Nb1 Pt5 Ti4 (P4/mmm)
functional: r²SCAN
volume: 15.5 Å³ per atom

Cl1 I1 Mo1 O2 (Cc)
functional: r2SCAN+rVV10
volume: 22.7 Å³ per atom